First-principles data

When AlAgSTe (Cc, no. 9) is calculated with rMS-RPBEl, the formation energy per atom is -0.50 eV per atom.

We ran BEEF-vdW on a CuAg9(110) slab (P4/m, no. 83) (film 9.0 angstroms in thickness) (remark: doubtful: it includes the strain energy of another functional's geometry) and found that its surface energy σ is 0.89 J m-2.

We ran r²SCAN on SrBa5S4O2 (C2/m, no. 12) and found that its electron effective mass m* is 0.52 mₑ.

When a substitutional Sn impurity at the Mn site (Sn_{Mn}) in MnPS3 (manganese thiophosphate) (C2/m, no. 12) (sublattice concentration 1/6) is calculated with HSE03, the calculated max. energy gap near EF is 1.893 eV, the calculated electronic gap between occupied and empty levels is 1.893 eV, the total magnetization of the cell is 5 μB and the largest local magnetic moment (spin contribution) is 4.476 μB. In the lab, undoped MnPS3 (monoclinic, C2/m) shows a band gap of 3.0 eV.

When HgAg2SI2 (Cmc2_1, no. 36) is calculated with evGW@r2SCAN, the calculated VBM–CBM gap is 2.96 eV.

When Si substituting for Al in Cu2AlS3 (Cc) (1 in 6) is calculated with WC, the electronic density of states near the Fermi level (within about 0.4 eV) is 0.476 states/eV per atom.

When a neutral N interstitial in Hf4BN3 (Pm-3m) (32-atom cell, from the pure elements) is calculated with optPBE-vdW, the energy of formation is 1.62 eV.

We ran GGA-PBEsol on P substituting for O in RbAgO2 (C2/c) (1 in 16) and found that its energy of substitution is 2.61 eV.

We ran mBEEF on a substitutional In impurity at the Ge site (In_{Ge}) (site 1 of 3) in Ni12Pt2Ge7 (P-6, no. 174) (sublattice concentration 1/14) (remark: doubtful: it includes the strain energy of another functional's geometry) and found that its energy of substitution is 1.47 eV.

We ran MACE-MPA-0 (machine-learned potential) on Hf substituting for V in VSe (Cmcm) (1 in 16) (remark: doubtful) and found that its energy of substitution is -1.46 eV.

When Zr7HfN8O4 (Imm2, no. 44) is calculated with HSE, the formation energy per atom is -2.27 eV per atom.

When the neutral In vacancy (V_{In}) in InAu2Mg3 (Pmc2_1, no. 26) (24-atom supercell) is calculated with r²SCAN, the mean outward displacement of first-shell atoms from the defect site is -0.067 angstrom and the largest displacement magnitude among host-lattice atoms is 0.357 angstrom.

When a neutral Sb antisite on the Ge site (Sb_{Ge}) in Hf2GeSb (P6_3/mmc, no. 194) (32-atom supercell) is calculated with r2SCAN+SOC, the electronic density of states near the Fermi level (within about 0.4 eV) is 0.426 states/eV per atom.

When a substitutional Re impurity at the vanadium site (Re_{V}) in A15 SnV3 (sublattice concentration 1/24) is calculated with r²SCAN, the energy of substitution is -0.31 eV.

When a substitutional Ag impurity at the Y site (Ag_{Y}) in YB4 (yttrium tetraboride) (P4/mbm, no. 127) (sublattice concentration 1/8) is calculated with GGA-PBEsol, the energy of substitution is 4.96 eV.

We ran GGA-PBEsol on the (100) surface of SmRuGe (P4/nmm) (4.3 Å film) and found that its nearest-neighbor distance averaged over all atoms is 2.536 angstrom, its film thickness (nucleus to nucleus) is 2.329 angstrom and its smallest interatomic separation is 2.442 angstrom.

When the (110) surface of Cu2ZrS3 (C2/m) (10.9 Å film) is calculated with mBEEF, the electron affinity is 4.63 eV.

When Bi2Sc2Sb2Te9 (Cm, no. 8) is calculated with N12 (remark: doubtful: differences from other cells or methods may come from unequal k-meshes, smearings or other settings), the electron effective mass m* is 1.03 mₑ.

We ran LDA on a substitutional I impurity at the Te site (I_{Te}) (site 3 of 5) in Sb4SeTe5 (Cm, no. 8) (sublattice concentration 1/15) (remark: doubtful: it includes the strain energy of another functional's geometry) and found that its energy of substitution is -0.41 eV.

When a neutral O vacancy (4-fold site) in CaTiO3 (Imma) (40-atom cell) is calculated with DD-r2SCANH (remark: doubtful: the moment doesn't fit the electron count, so bands are partly filled on this k-mesh), the calculated max. energy gap near EF is 2.467 eV, the calculated electronic gap between occupied and empty levels is 0.000 eV, the total magnetization of the cell is 1.5 μB and the largest local magnetic moment (spin contribution) is 0.210 μB. As measured, undoped CaTiO3 (perovskite) has a band gap of 3.5 eV (approximate value).

When a neutral Hf vacancy (next to 5 Ge, 6 Hf and 4 Ti) in Hf5Ti5Ge6 (Amm2) (32-atom cell, from the pure elements) is calculated with GGA-PBEsol, the energy of formation is 3.19 eV.

We ran r²SCAN on ZnCN2 (zinc carbodiimide) (R-3m, no. 166) and found that its electron effective mass m* is 0.67 mₑ.

When Nb substituting for Sn in Cu2ZnSnS4 (Pmn21) (1 in 4) is calculated with r2SCAN+rVV10 (remark: doubtful: it includes the strain energy of another functional's geometry), the energy of substitution is -0.88 eV.

We ran r2SCAN-L on SnAl4Pt3La2 (P-4m2, no. 115) and found that its electronic density of states near the Fermi level (within about 0.4 eV) is 0.584 states/eV per atom.

When Bi2SeO6 (Ccce, no. 68) is calculated with HISS+SOC, the electron effective mass m* is 0.60 mₑ.

We ran r²SCAN on a neutral Pt antisite on the Ga site (Pt_{Ga}) in GaNiPt2 (P4/mmm, no. 123) (32-atom cell, chemical potentials of the pure elements) and found that its energy of formation is 1.33 eV.

When Ag substituting for Ni in LaNiO2 (P4/mmm) (1 in 8) is calculated with BEEF-vdW (remark: doubtful: it includes the strain energy of another functional's geometry), the energy of substitution is 1.19 eV.

When the (101) surface of Sc2HfIn3 (P4/mmm) (6.1 Å film) is calculated with r²SCAN, the surface energy σ is 1.38 J m-2.

We ran GGA-PBEsol on a slab model of the (010) surface of AuYSrSe3 (slab thickness of about 8 Å, indexed in the ordered cell, Se atoms nearest the surface replaced with S) and found that its electron affinity is 3.57 eV.

We ran GGA-PBEsol on Cu2AgY3 (P4/mmm, no. 123) and found that its volume per atom is 21.1 Å³/atom.

We ran GGA-PBEsol on a substitutional Pt impurity at the Cu site (Pt_{Cu}) in CuIrMo6 (Pm-3, no. 200) (sublattice concentration 1/4) and found that its energy of substitution is -0.97 eV.

We ran r2SCAN+rVV10 on a substitutional Pd impurity at the Au site (Pd_{Au}) in InAu2 (I4/mmm, no. 139) (sublattice concentration 1/18) and found that its electronic density of states near the Fermi level (within about 0.4 eV) is 0.311 states/eV per atom.